Simulation summary

Q: What does SevenNet-l3i5 (machine-learned potential) give for Sn2C3Si3 (space group P3m1) (remark: doubtful: it relaxed to a cell whose proportions differ from the given one's by over 8%; without LO-TO splitting)?
A: The highest Γ-point phonon frequency is 653 cm⁻¹.

In the lab, Ge2Sb2Te5 (P-3m1) shows a formation enthalpy of -96.16 kJ/mol (layered tetradymite-like, 298 K, silver-saturated, extrapolated from 455-505 K, EMF of galvanic cells).
Task: estimate the DFT (LDA) result for hexagonal Ge2Sb2Te5 (space group P-3m1) (remark: doubtful: it includes the strain energy of another functional's geometry).
Answer: formation energy per atom -0.08 eV per atom

Q: What does PET-MAD-S 1.6 (machine-learned potential) give for intermetallic AuInSn2 (space group P-3m1)?
A: The formation energy per atom is -0.05 eV per atom.

Task: estimate the DFT (r2SCAN) result for hafnium zirconium carbide (Hf3Zr3C4) (space group P3m1).
Answer: formation energy per atom -0.91 eV per atom

Task: estimate the DFT (PBE) result for PbSiC2 (space group I-42d).
Answer: Hill shear modulus 108.2 GPa, Hill-averaged Young's modulus 259.2 GPa, elastic modulus C11 244.8 GPa, elastic modulus C12 85.19 GPa and elastic modulus C13 97.30 GPa

Q: What does DFT (PBEsol) give for lithium bismuth oxide (LiBiO2) (space group R-3m)?
A: The theoretical direct gap Eg,dir is 1.358 eV.

Q: What does DFT (PBEsol) give for Hf2ZrMoN4 (space group P3m1)?
A: The cell parameter a is 3.041 Å, the c-axis length is 11.36 Å, the crystal density is 10.95 g/cm3, the mean nearest-neighbour (NN) spacing is 2.234 Å, the shortest N–neighbor distance in the first coordination shell is 2.203 Å and the longest center-to-vertex distance in the N coordination polyhedron is 2.327 Å.

Task: estimate the PET-OMat-S (machine-learned potential) result for Cd2Zn8S8TeSe (space group Pm) (+0.75% uniaxial strain along [100]).
Answer: V/N 22.6 Å3/atom

Task: estimate the DFT (PBEsol) result for Nb2CAs MAX phase (space group P63/mmc).
Answer: V/N 14.0 Å3/atom

Task: estimate the DFT (r2SCAN) result for manganese tin selenide (MnSnSe3) (space group R3).
Answer: magnetization M 0.77 Bohr magnetons per atom

Task: estimate the DFT (r2SCAN) result for Sc4AlN5 (space group R-3m) (remark: doubtful: it includes the strain energy of another functional's geometry).
Answer: formation energy per atom -2.01 eV per atom

Task: estimate the GW (G0W0 from PBE) result for In4Se3S (space group P3m1).
Answer: theoretical E_gap 1.13 eV